First-principles data

Pca2_1 HfO₂ (010) slab in vacuum (6 cation layers), polar axis c, with 1 × (O replaced by 2 F) on each face per 26 Å² cell | r2SCAN on r2SCAN+rVV10 geometries (remark: not checked against measurements; the bare film is only metastable) | ΔE_rxn per O exchanged for 2 F (clean-slab reference, HF consumed, H₂O formed, negative if favored): -2.723 eV
Pca2_1 ZrO₂ (011) slab in vacuum (6 cation layers), polar axis c, with 3 H2O taken up on each face and 1 × (H⁺ taken off on the positive face and H⁺ added on the negative face) per 38 Å² cell | PBEsol on r2SCAN+rVV10 geometries (remark: not checked against measurements; the bare film is only metastable) | ΔE per cell for H₂O uptake by the bare film (ΔE < 0 is favorable): -9.000 eV